K2BiUO6 in P4/m
functional: DFT (r2SCAN)
number of electrons in occupied 6d states per U atom: 1.7
band center ε_6d − E_VBM of occupied U states: -3.64 eV
number of electrons in occupied 5f states per U atom: 2.5
band center ε_5f − E_VBM of occupied U states: -2.55 eV
number of electrons in occupied 2p states per O atom: 4.8
band center ε_2p − E_VBM of occupied O states: -2.59 eV

La₃PtBi in Pnma, No. 62
functional: r2SCAN+rVV10
number of electrons in occupied 5d states per La atom: 2.1
lanthanum 5d band centre (filled states only, Fermi level at zero): -2.00 eV
number of electrons in occupied 4f states per La atom: 0.1
lanthanum 4f band centre (filled states only, Fermi level at zero): -2.09 eV
number of electrons in occupied 5d states per Pt atom: 8.8
platinum 5d band centre (filled states only, Fermi level at zero): -3.73 eV

K3YPu2O9 in C2
functional: r2SCAN+U
number of electrons in occupied 3p states per K atom: 6.0
band center ε_3p − E_VBM of occupied K states: -12.15 eV
number of electrons in occupied 4d states per Y atom: 1.2
band center ε_4d − E_VBM of occupied Y states: -2.57 eV
number of electrons in occupied 6d states per Pu atom: 1.6
band center ε_6d − E_VBM of occupied Pu states: -3.43 eV

Pt₈In₂Bi in P4/mmm, No. 123
functional: DFT (r2SCAN)
number of electrons in occupied 5d states per Pt atom: 9.0
platinum 5d band centre (filled states only, Fermi level at zero): -3.10 eV
number of electrons in occupied 5s states per In atom: 1.1
indium 5s band centre (filled states only, Fermi level at zero): -6.69 eV
number of electrons in occupied 5p states per In atom: 2.1
indium 5p band centre (filled states only, Fermi level at zero): -4.77 eV

Pd8Ge2Se in C2/m
functional: DFT (r2SCAN)
number of electrons in occupied 4d states per Pd atom: 9.3
palladium 4d band centre (filled states only, Fermi level at zero): -2.94 eV
number of electrons in occupied 4s states per Ge atom: 1.4
germanium 4s band centre (filled states only, Fermi level at zero): -9.71 eV
number of electrons in occupied 4p states per Ge atom: 2.7
germanium 4p band centre (filled states only, Fermi level at zero): -4.48 eV

HfRhGa₂ in Cmcm, No. 63
functional: DFT (r2SCAN)
number of electrons in occupied 5d states per Hf atom: 2.9
hafnium 5d band centre (filled states only, Fermi level at zero): -2.45 eV
number of electrons in occupied 4d states per Rh atom: 8.3
rhodium 4d band centre (filled states only, Fermi level at zero): -2.83 eV
number of electrons in occupied 4s states per Ga atom: 1.0
gallium 4s band centre (filled states only, Fermi level at zero): -7.22 eV

CaPt₂Si₄ in Pnma, No. 62
functional: DFT (r2SCAN)
number of electrons in occupied 5d states per Pt atom: 8.9
platinum 5d band centre (filled states only, Fermi level at zero): -5.25 eV
number of electrons in occupied 3p states per Si atom: 2.9
silicon 3p band centre (filled states only, Fermi level at zero): -4.69 eV

C₁₄H₁₃BClF₂N₃O in P1̄, No. 2
functional: r2SCAN+rVV10
number of electrons in occupied 2p states per F atom: 5.5
band center ε_2p − E_VBM of occupied F states: -5.80 eV

YBiWO₆ in P3̄1c, No. 163
functional: DFT (r2SCAN)
number of electrons in occupied 4d states per Y atom: 1.1
band center ε_4d − E_VBM of occupied Y states: -3.74 eV
number of electrons in occupied 6s states per Bi atom: 1.8
band center ε_6s − E_VBM of occupied Bi states: -8.71 eV
number of electrons in occupied 6p states per Bi atom: 1.2
band center ε_6p − E_VBM of occupied Bi states: -4.61 eV

BaRu₂B₂ in I4/mmm, No. 139
functional: DFT (r2SCAN)
number of electrons in occupied 5p states per Ba atom: 6.0
barium 5p band centre (filled states only, Fermi level at zero): -13.78 eV
number of electrons in occupied 4d states per Ru atom: 7.4
ruthenium 4d band centre (filled states only, Fermi level at zero): -2.70 eV
number of electrons in occupied 2p states per B atom: 2.4
boron 2p band centre (filled states only, Fermi level at zero): -3.36 eV

TaFe₂B in Cmcm, No. 63
functional: DFT (r2SCAN)
number of electrons in occupied 5d states per Ta atom: 4.0
tantalum 5d band centre (filled states only, Fermi level at zero): -2.95 eV
number of electrons in occupied 3d states per Fe atom: 6.7
iron 3d band centre (filled states only, Fermi level at zero): -2.63 eV
number of electrons in occupied 2p states per B atom: 2.8
boron 2p band centre (filled states only, Fermi level at zero): -4.27 eV

NdZnSn in P6₃/mmc, No. 194
functional: DFT (r2SCAN)
number of electrons in occupied 5p states per Sn atom: 3.4
tin 5p band centre (filled states only, Fermi level at zero): -2.38 eV